Calculated properties

Sr3LaTi4O12 (Im-3) | r2SCAN | E$_{f}$ -3.49 eV per atom
Sr$_{3}$(BO$_{3}$)As (P6$_{3}$/mmc) | r2SCAN | E$_{f}$ -2.61 eV per atom
CaZnHf$_{2}$O$_{6}$ (calcium zinc hafnium oxide) (R$\bar{3}$) | r2SCAN | E$_{f}$ -3.21 eV per atom
SrBi$_{2}$ intermetallic (P4/mmm), non-spin-polarized | r2SCAN+rVV10 | E$_{f}$ -0.64 eV per atom